Computed values

K2PbBr4 [Cmmm] by HSE06 → computed direct band gap 4.35 eV, computed electronic band gap E_g with SOC included 3.59 eV, computed smallest direct gap including spin–orbit coupling (SOC) 3.84 eV